With transition-state theory on optB88-vdW//r2SCAN+rVV10, we obtain for the reaction O-[C5H13O2Si]* + Ru(EtCp)2 → O-Ru(EtCp)* + [C5H13O2Si]EtCp (Ru(EtCp)2 = bis(ethylcyclopentadienyl)ruthenium) at a full inhibitor layer of trimethoxy(propyl)silane (bound by Si(nPr)(OMe)3 + H* → SiC5H13O2* + CH4O; 2.8 per nm²), less one molecule per cell, on a-SiO2 slab with 4.1 surface OH per nm² (10 Pa gas pressure, 1.45 nm² cell) (remark: not checked against measurements; from a constrained structure, not a true saddle; one patch of a glass that a learned potential made; the slab has a lower form; with estimated vibrations) a common logarithm of the forward reaction rate coefficient (per second, from the adsorbed state) at 250 °C of -38.3.

Calculations on the reaction [C2H3O2]* + HfCl4 → Cl* + [C2H3O2]HfCl3 at a full inhibitor layer of acetic acid (bound by AcOH + NH2* → C2H3O2* + NH3; 4.3 per nm²) on amorphous Si3N4 surface with 4.3 NH2 nm⁻² and 4.3 NH nm⁻² (10 Pa gas pressure, 1.16 nm² cell) with transition-state theory on optB88-vdW//r2SCAN+rVV10 (remark: not checked against measurements; its edge-sharing tetrahedra may be unusually reactive; one patch of a glass that a learned potential made; the slab has a lower form; with estimated vibrations) yield a common logarithm of the forward reaction rate coefficient (per second, from the adsorbed state) at 250 °C of -13.7.

With transition-state theory on rev-vdW-DF2//r2SCAN+rVV10, we obtain for the reaction O-[C3H9Si]* + Hf(NMe2)4 → O-Hf(NMe2)3* + [C3H9Si]NMe2 (Hf(NMe2)4 = tetrakis(dimethylamido)hafnium) at a full inhibitor layer of (dimethylamino)trimethylsilane (bound by SiMe3(NMe2) + H* → SiC3H9* + C2H7N; 2.5 per nm²) on a-HfO2 slab with 6.7 surface OH per nm² (10 Pa gas pressure, 1.19 nm² cell) (remark: not checked against measurements; an unconfirmed saddle; one patch of a glass that a learned potential made; other bonds change too; with estimated vibrations) a common logarithm of the forward reaction rate coefficient (per second, from the adsorbed state) at 250 °C of -8.2.